DFT results

Zr$_2$Ti$_2$O in #123 (+0.8% isotropic strain within the (110) plane) was studied in r2SCAN, where its ε$_⊥$ (normal to the (110) plane) equals -0.612 %.

Within LDA, Sn$_2$ZrS$_2$Se$_4$ in #8 (1 GPa) is found to have a calculated direct band gap of 0.537 eV.